{"compound": "La₂ZrO₅", "space_group": "Cmcm", "system": "substitutional Y impurity at the La site (Y_{La}), 1 in 8", "method": "HSE", "lattice constant a [Å]": 4.195, "lattice constant b [Å]": 11.87, "lattice constant c [Å]": 11.14, "mean distance from the doped site to its 6 nearest neighbours [Å]": 2.309, "change in volume per atom [%]": -1.485}
{"compound": "(100)-oriented RhAsTe surface", "space_group": "Pca2₁", "system": "9.2 Å film", "method": "GGA-PBEsol", "theoretical band gap [eV]": 0.0}
{"compound": "Be₆Nb₈V", "space_group": "P4/mbm", "system": "middle pair", "method": "r²SCAN", "shortest distance between the two V atoms [Å]": 4.559}
{"compound": "SrLa₂SnO₆", "space_group": "P2₁/c", "method": "GGA-PBEsol", "bulk modulus [GPa]": 97}
{"compound": "Ru3Co4Cu", "space_group": "Cm", "method": "r²SCAN", "magnetic moment [μB/atom]": 0.9}
{"compound": "HfZr3Ir4Sb4", "space_group": "P-42m", "method": "PET-OMat-S (machine-learned potential)", "elastic constant C44 [GPa]": 62.74, "highest zone-centre vibration of the computed cell [cm⁻¹]": 227.5, "energy of mixing from HfIrSb and ZrIrSb in the P-42m structure [meV/atom]": -9.624, "Poisson's ratio (Hill average)": 0.300, "longitudinal speed of sound in a polycrystal [km/s]": 4.532, "transverse speed of sound in a polycrystal [km/s]": 2.420}
{"compound": "(010)-oriented MgCdZnS₃ surface", "space_group": "Imm2", "system": "7.9 Å film", "method": "TASK", "electron affinity [eV]": 2.6}
{"compound": "YSc₂AlC", "space_group": "P4/mmm", "system": "neutral antisite Y on the Al sublattice (Y_{Al}), 30-atom cell", "method": "HSE12s", "density of states within about 0.4 eV of the Fermi level [states/eV per atom]": 0.429}
{"compound": "Ga₅AlAs₂Sb₄", "space_group": "Cm", "system": "neutral antisite Ga on the As sublattice (Ga_{As}) (next to 4 Ga), 36-atom cell, from the pure elements", "method": "HSE", "remark": "doubtful: it includes the strain energy of another functional's geometry", "formation energy [eV]": 2.1}
{"compound": "Sc3SnS2", "space_group": "C2/m", "method": "r²SCAN", "density of states within about 0.4 eV of the Fermi level [states/eV per atom]": 0.579}
{"compound": "Zr₂VAl₃", "space_group": "R-3m", "system": "neutral Al vacancy defect (Va_{Al}), 24-atom cell, from the pure elements", "method": "GGA-PBEsol", "formation energy [eV]": 2.7}
{"compound": "Nb₂Co", "space_group": "I4/mcm", "method": "HISS+SOC", "density of states within about 0.2 eV of the Fermi level [states/eV per atom]": 0.601}
{"compound": "Hf₅ScAu₈", "space_group": "Amm2", "method": "HSE", "theoretical band gap [eV]": 0.0}
{"compound": "(001)-oriented Sc₆Ag₅Sn surface", "space_group": "Immm", "system": "21.7 Å film", "method": "rev-vdW-DF2", "remark": "doubtful: it includes the strain energy of another functional's geometry", "surface energy [J/m2]": 1.3}
{"compound": "Hf₇ZrN₈", "space_group": "P-1", "system": "substitutional C impurity at the N site (C_{N}) (site 3 of 4), 1 in 16", "method": "HSE", "density of states within about 0.4 eV of the Fermi level [states/eV per atom]": 0.267}
{"compound": "Sn₂Te", "space_group": "P2₁/m", "method": "r2SCAN+rVV10", "volume [Å³/atom]": 36}
{"compound": "MgHg₄STeSe₃", "space_group": "Pm", "method": "r²SCAN", "volume [Å³/atom]": 29}
{"compound": "(100)-oriented KGeF₃ surface", "space_group": "P2₁/m", "system": "13.5 Å film", "method": "HSE", "surface energy [J/m2]": 0.1}
{"compound": "Ga₃AlAs₄", "space_group": "P-4m2", "system": "substitutional Se impurity at the As site (Se_{As}) (next to 2 Al and 2 Ga), 1 in 16", "method": "GGA-PBEsol", "remark": "doubtful", "substitution energy [eV]": 0.2}
{"compound": "Ta2Co", "space_group": "I4/mcm", "system": "Ti substituting for Ta, 1 in 16", "method": "r²SCAN", "density of states within about 0.4 eV of the Fermi level [states/eV per atom]": 0.896}
{"compound": "MnCu4ZnAl2", "space_group": "P4/mmm", "system": "neutral Mn-on-Al antisite (next to 8 Cu and 4 Zn), 32-atom cell, from the pure elements", "method": "GGA-PBEsol", "formation energy [eV]": 1.3}
{"compound": "(0001)-oriented Mg₃Au₂Ag₂ surface", "space_group": "R-3m", "system": "6.7 Å film", "method": "DFT-LDA", "theoretical band gap [eV]": 0.0}
{"compound": "Nb₄AlC₃ MAX phase", "system": "substitutional Si impurity at the C site (Si_{C}) (site 1 of 2), 16.7% Si", "method": "r²SCAN", "lattice constant a [Å]": 3.148, "lattice constant c [Å]": 25.49, "mean distance from the doped site to its 6 nearest neighbours [Å]": 2.725, "change in volume per atom [%]": 5.416}
{"compound": "IrWO5", "space_group": "Amm2", "system": "F substituting for O (next to 2 Ir and 1 W), 1 in 20", "method": "r2SCAN-L", "density of states within about 0.4 eV of the Fermi level [states/eV per atom]": 0.323}